DFT results

tetragonal TbCoSi₃ (100) surface (I4mm), NM calculation by r2SCAN → surface energy 1.4 J/m2